tetragonal Al₆CoLa [P4/mmm] was studied in PET-OMat-S (machine-learned potential), where its frequency of the lowest Γ-point optical mode (negative values denote imaginary frequencies) equals 71.21 cm⁻¹.
Within N12-SX, alpha-O₃W [P4/nmm] is found to have a calculated energy gap of 1.99 eV. Experimentally, O3W (P21/c) has a band gap of 2.7 eV.